Simulation summary

| Compound | Case | Theory | Remark | ¹⁷O NMR quadrupolar coupling parameter C_Q [MHz] |
|---|---|---|---|---|
| low-density a-InGaZnO4 (ρ = 5.53 g/cm³) | O atom (bonded to 2 In and 1 Ga; 3.16 Å from the defect) at an O vacancy holding one H (charge +1; as H on metal; the missing O was bonded to 2 In and 1 Ga; nearest metals In at 2.0 Å, In at 2.2 Å, Ga at 2.9 Å, Ga at 3.1 Å and Zn at 3.2 Å) | HSE06 on r2SCAN geometries | such values missed their lab check; a learned potential made the glass | 5.92 |
| a-In-Zn-O (cation ratio In:Zn = 1:1) | O atom (bonded to 3 In and 1 Zn; 2.62 Å from the defect) at interstitial H (charge -1; as H on metal; nearest metals Zn at 1.6 Å, Zn at 1.8 Å, In at 2.6 Å, In at 2.8 Å and Zn at 3.2 Å) | HSE06 on r2SCAN geometries | such values missed their lab check; a learned potential made the glass; usually not the lowest form at this charge; includes a lasting rearrangement of the glass | -2.10 |